Within r2SCAN with half a core hole, an O atom (of a hydroxyl; neighbours Ga at 1.93 Å (which has 5 O), Ga at 2.11 Å (6 O), In at 2.62 Å (6 O); H at 0.982 Å; 0.98 Å from the defect) at interstitial H (charge +1; as a hydroxyl; nearest metals Ga at 2.4 Å, In at 2.6 Å, Ga at 2.6 Å, In at 2.9 Å and In at 2.9 Å) in amorphous In-Ga-Zn-O (In:Ga:Zn = 3:1:1) (1 eV broadening, energy scale calibrated to ZnO's measured peak) (remark: such values missed their lab check; a learned potential made the glass) is found to have an onset energy of the oxygen K-edge NEXAFS spectrum at the 0.25 Mb level of 533.89 eV, an absorption-weighted mean photon energy ⟨E⟩ at the O K edge from 528 to 548 eV of 540.07 eV, a photon energy of the 1st of 3 absorption maxima at the oxygen K edge of 535.9 eV, an absorption peak position E_peak at the O K edge (peak 2 of 3) of 539.1 eV and an oxygen K-edge NEXAFS peak position (3rd peak out of 3) of 540.8 eV.
Within r2SCAN with half a core hole, an O atom (neighbours Ga at 1.80 Å (which has 4 O), In at 2.07 Å (5 O), In at 2.32 Å (5 O)) in a-InGaO (In:Ga = 2:1) (defect-free, quenched sample 3, 1 eV broadening, energy scale calibrated to ZnO's measured peak) (remark: such values missed their lab check; a learned potential made the glass) is found to have an onset energy of the oxygen K-edge NEXAFS spectrum at the 0.25 Mb level of 531.43 eV, an absorption-weighted mean photon energy ⟨E⟩ at the O K edge from 528 to 548 eV of 538.91 eV, a photon energy of the 1st of 3 absorption maxima at the oxygen K edge of 533.9 eV, an absorption peak position E_peak at the O K edge (peak 2 of 3) of 539.5 eV and an oxygen K-edge NEXAFS peak position (3rd peak out of 3) of 545.6 eV.
Within r2SCAN with half a core hole, an O atom (neighbours Ga at 1.85 Å (which has 4 O), Ga at 1.94 Å (4 O), In at 2.14 Å (5 O)) in amorphous In-Ga-Zn-O (In:Ga:Zn = 1:4:1) (defect-free, quenched sample 6, 1 eV broadening, energy scale calibrated to ZnO's measured peak) (remark: such values missed their lab check; a learned potential made the glass) is found to have an onset energy of the oxygen K-edge NEXAFS spectrum at the 0.25 Mb level of 532.35 eV, an absorption-weighted mean photon energy ⟨E⟩ at the O K edge from 528 to 548 eV of 538.89 eV, a photon energy of the 1st of 4 absorption maxima at the oxygen K edge of 534.9 eV, an absorption peak position E_peak at the O K edge (peak 2 of 4) of 537.2 eV, an oxygen K-edge NEXAFS peak position (3rd peak out of 4) of 541.8 eV and a position of the 4th of 4 absorption peaks at the O K edge of 547.0 eV.
An O atom (of a hydroxyl; neighbours Zn at 1.98 Å (which has 4 O), In at 2.15 Å (5 O), In at 2.49 Å (6 O); H at 1.020 Å; 1.02 Å from the defect) at interstitial H (charge +1; as a hydroxyl; nearest metals Zn at 2.3 Å, Ga at 2.5 Å, In at 2.6 Å, Zn at 2.8 Å and In at 2.9 Å) in a-InGaZnO4 at a low density of 5.53 g/cm³ (1 eV broadening, energy scale calibrated to ZnO's measured peak) was studied in LAK with a full core hole on r2SCAN geometries (remark: such values missed their lab check; a learned potential made the glass), where its onset energy of the oxygen K-edge NEXAFS spectrum at the 0.25 Mb level equals 533.27 eV, its absorption-weighted mean photon energy ⟨E⟩ at the O K edge from 528 to 548 eV equals 539.51 eV, its photon energy of the 1st of 3 absorption maxima at the oxygen K edge equals 534.7 eV, its absorption peak position E_peak at the O K edge (peak 2 of 3) equals 536.8 eV and its oxygen K-edge NEXAFS peak position (3rd peak out of 3) equals 540.1 eV.
An O atom (of a hydroxyl; neighbours Ga at 1.89 Å (which has 4 O), Ga at 1.94 Å (4 O); H at 0.968 Å; 0.97 Å from the defect) at interstitial H (charge +1; as a hydroxyl; nearest metals Ga at 2.5 Å, Ga at 2.6 Å, Ga at 3.1 Å, Ga at 3.4 Å and Ga at 3.5 Å) in a-GaZnO (Ga:Zn = 5:1) (1 eV broadening, energy scale calibrated to ZnO's measured peak) was studied in r2SCAN with half a core hole (remark: such values missed their lab check; a learned potential made the glass), where its onset energy of the oxygen K-edge NEXAFS spectrum at the 0.25 Mb level equals 535.00 eV, its absorption-weighted mean photon energy ⟨E⟩ at the O K edge from 528 to 548 eV equals 540.27 eV, its photon energy of the 1st of 3 absorption maxima at the oxygen K edge equals 537.6 eV, its absorption peak position E_peak at the O K edge (peak 2 of 3) equals 539.5 eV and its oxygen K-edge NEXAFS peak position (3rd peak out of 3) equals 543.4 eV.
Within r2SCAN with a full core hole, an O atom (neighbours Ga at 1.83 Å (which has 4 O), Ga at 1.85 Å (4 O), Ga at 2.01 Å (5 O)) in glassy Ga2O3 (defect-free, quenched sample 8, 1 eV broadening, energy scale calibrated to ZnO's measured peak) (remark: such values missed their lab check; a learned potential made the glass) is found to have an onset energy of the oxygen K-edge NEXAFS spectrum at the 0.25 Mb level of 533.06 eV, an absorption-weighted mean photon energy ⟨E⟩ at the O K edge from 528 to 548 eV of 538.93 eV, a photon energy of the 1st of 3 absorption maxima at the oxygen K edge of 534.8 eV, an absorption peak position E_peak at the O K edge (peak 2 of 3) of 538.7 eV and an oxygen K-edge NEXAFS peak position (3rd peak out of 3) of 541.1 eV.
An O atom (neighbours Ga at 1.86 Å (which has 4 O), Ga at 1.98 Å (5 O), In at 2.18 Å (6 O), In at 2.26 Å (5 O); 3.97 Å from the defect) at an O vacancy (charge 0; the missing O was bonded to 2 In and 1 Ga; nearest metals In at 1.7 Å, In at 1.9 Å, Ga at 2.6 Å, Ga at 3.1 Å and Ga at 3.4 Å) in amorphous In-Ga-Zn oxide (In:Ga:Zn = 3:2:1) (1 eV broadening, energy scale calibrated to ZnO's measured peak) was studied in r2SCAN with half a core hole (remark: such values missed their lab check; a learned potential made the glass), where its onset energy of the oxygen K-edge NEXAFS spectrum at the 0.25 Mb level equals 532.57 eV, its absorption-weighted mean photon energy ⟨E⟩ at the O K edge from 528 to 548 eV equals 539.14 eV, its photon energy of the 1st of 4 absorption maxima at the oxygen K edge equals 535.1 eV, its absorption peak position E_peak at the O K edge (peak 2 of 4) equals 538.6 eV, its oxygen K-edge NEXAFS peak position (3rd peak out of 4) equals 540.1 eV and its position of the 4th of 4 absorption peaks at the O K edge equals 541.6 eV.
An O atom (neighbours Ga at 1.85 Å (which has 4 O), Zn at 2.00 Å (3 O), In at 2.05 Å (5 O), Zn at 2.42 Å (6 O); 2.78 Å from the defect) at an O vacancy (charge 0; the missing O was bonded to 1 In and 2 Zn; nearest metals Zn at 1.7 Å, Zn at 1.8 Å, In at 1.8 Å, In at 3.2 Å and Ga at 3.5 Å) in amorphous In-Ga-Zn-O (In:Ga:Zn = 3:1:2) (1 eV broadening, energy scale calibrated to ZnO's measured peak) was studied in r2SCAN with a full core hole (remark: such values missed their lab check; a learned potential made the glass), where its onset energy of the oxygen K-edge NEXAFS spectrum at the 0.25 Mb level equals 531.99 eV, its absorption-weighted mean photon energy ⟨E⟩ at the O K edge from 528 to 548 eV equals 538.59 eV, its photon energy of the 1st of 5 absorption maxima at the oxygen K edge equals 533.8 eV, its absorption peak position E_peak at the O K edge (peak 2 of 5) equals 535.3 eV, its oxygen K-edge NEXAFS peak position (3rd peak out of 5) equals 538.4 eV and its position of the 4th of 5 absorption peaks at the O K edge equals 541.1 eV.
An O atom (of a hydroxyl; neighbours Zn at 1.99 Å (which has 4 O), Zn at 2.00 Å (4 O), Zn at 2.15 Å (4 O); H at 0.987 Å; 0.99 Å from the defect) at interstitial H (charge +1; as a hydroxyl; nearest metals Zn at 2.3 Å, Zn at 2.5 Å, Zn at 2.5 Å, In at 2.6 Å and Zn at 2.7 Å) in amorphous In-Zn oxide (In:Zn = 1:2) (1 eV broadening, energy scale calibrated to ZnO's measured peak) was studied in r2SCAN with a full core hole (remark: such values missed their lab check; a learned potential made the glass), where its onset energy of the oxygen K-edge NEXAFS spectrum at the 0.25 Mb level equals 533.68 eV, its absorption-weighted mean photon energy ⟨E⟩ at the O K edge from 528 to 548 eV equals 539.71 eV, its photon energy of the 1st of 4 absorption maxima at the oxygen K edge equals 535.8 eV, its absorption peak position E_peak at the O K edge (peak 2 of 4) equals 539.5 eV, its oxygen K-edge NEXAFS peak position (3rd peak out of 4) equals 543.7 eV and its position of the 4th of 4 absorption peaks at the O K edge equals 546.0 eV.
An O atom (neighbours In at 2.14 Å (which has 6 O), In at 2.14 Å (6 O), In at 2.16 Å (6 O), In at 2.26 Å (6 O)) in amorphous In-Zn oxide (In:Zn = 2:1) (defect-free, quenched sample 8, 1 eV broadening, energy scale calibrated to ZnO's measured peak) was studied in r2SCAN with a full core hole (remark: such values missed their lab check; a learned potential made the glass), where its onset energy of the oxygen K-edge NEXAFS spectrum at the 0.25 Mb level equals 531.65 eV, its absorption-weighted mean photon energy ⟨E⟩ at the O K edge from 528 to 548 eV equals 538.25 eV, its photon energy of the 1st of 2 absorption maxima at the oxygen K edge equals 533.4 eV and its absorption peak position E_peak at the O K edge (peak 2 of 2) equals 539.0 eV.
Within r2SCAN with half a core hole, an O atom (neighbours Ga at 1.79 Å (which has 4 O), Zn at 1.91 Å (4 O), Zn at 1.94 Å (4 O)) in amorphous In-Ga-Zn oxide (In:Ga:Zn = 1:3:6) (defect-free, quenched sample 6, 1 eV broadening, energy scale calibrated to ZnO's measured peak) (remark: such values missed their lab check; a learned potential made the glass) is found to have an onset energy of the oxygen K-edge NEXAFS spectrum at the 0.25 Mb level of 532.06 eV, an absorption-weighted mean photon energy ⟨E⟩ at the O K edge from 528 to 548 eV of 539.05 eV and an E_peak of the O K-edge absorption (single peak) of 536.7 eV.
An O atom (of a hydroxyl; neighbours Ga at 1.87 Å (which has 4 O), Ga at 1.96 Å (6 O); H at 0.976 Å; 0.98 Å from the defect) at interstitial H (charge +1; as a hydroxyl; nearest metals Ga at 2.4 Å, Ga at 2.5 Å, In at 3.0 Å, Ga at 3.2 Å and Ga at 3.3 Å) in a-InGaO (In:Ga = 1:2) (1 eV broadening, energy scale calibrated to ZnO's measured peak) was studied in r2SCAN with a full core hole (remark: such values missed their lab check; a learned potential made the glass; includes a lasting rearrangement of the glass), where its onset energy of the oxygen K-edge NEXAFS spectrum at the 0.25 Mb level equals 534.27 eV, its absorption-weighted mean photon energy ⟨E⟩ at the O K edge from 528 to 548 eV equals 539.63 eV and its E_peak of the O K-edge absorption (single peak) equals 537.6 eV.